compound	space group	functional	result
Ba₁₀As₄O₃	I4/mmm	r2SCAN+rVV10	5d-projected local density of states at the Fermi level per eV per barium atom 0.69; 4s-projected local density of states at the Fermi level per eV per arsenic atom 0.007; 4p-projected local density of states at the Fermi level per eV per arsenic atom 0.081; 2p-projected local density of states at the Fermi level per eV per oxygen atom 0.011
Y₆CuAl₂	P4₂/mnm	r2SCAN meta-GGA	4d-projected local density of states at the Fermi level per eV per yttrium atom 1.10; 3d-projected local density of states at the Fermi level per eV per copper atom 0.22; 3p-projected local density of states at the Fermi level per eV per aluminum atom 0.28
CoAl3	P63/mmc	r2SCAN meta-GGA	3d-projected local density of states at the Fermi level per eV per cobalt atom 0.29; 3p-projected local density of states at the Fermi level per eV per aluminum atom 0.10
ZrSeCl	Pmmn	r2SCAN+rVV10	4d-projected local density of states at the Fermi level per eV per zirconium atom 1.07; 4p-projected local density of states at the Fermi level per eV per selenium atom 0.12; 3p-projected local density of states at the Fermi level per eV per chlorine atom 0.081
TiV₂Al₄	I4/mmm	r2SCAN meta-GGA	3d-projected local density of states at the Fermi level per eV per titanium atom 0.91; 3d-projected local density of states at the Fermi level per eV per vanadium atom 0.66; 3p-projected local density of states at the Fermi level per eV per aluminum atom 0.064
BaCaCu₂As₂	P-3m1	r2SCAN meta-GGA	5d-projected local density of states at the Fermi level per eV per barium atom 0.25; 3d-projected local density of states at the Fermi level per eV per calcium atom 0.016; 3d-projected local density of states at the Fermi level per eV per copper atom 0.018; 4s-projected local density of states at the Fermi level per eV per arsenic atom 0.001; 4p-projected local density of states at the Fermi level per eV per arsenic atom 0.039
Hf6CoSb2	P-62m	r2SCAN meta-GGA	5d-projected local density of states at the Fermi level per eV per hafnium atom 0.62; 3d-projected local density of states at the Fermi level per eV per cobalt atom 0.65; 5s-projected local density of states at the Fermi level per eV per antimony atom 0.004; 5p-projected local density of states at the Fermi level per eV per antimony atom 0.043
MgHfCu₂	Fm-3m	r2SCAN meta-GGA	5d-projected local density of states at the Fermi level per eV per hafnium atom 0.93; 3d-projected local density of states at the Fermi level per eV per copper atom 0.11